DFT results

HCOOH* to HCO* + OH* conversion on a chd-precovered Ru(0001) surface (1.3 chd per nm²), 1.59 nm² cell, chd: 1,3-cyclohexadiene by optB88-vdW//rev-vdW-DF2 (remark: the same calculation in rev-vdW-DF2 missed its lab check on clean surfaces' barriers; an adsorbed state may be short-lived; the search may have missed a lower arrangement of the layer) -> reverse activation barrier from the separately adsorbed products 0.69 eV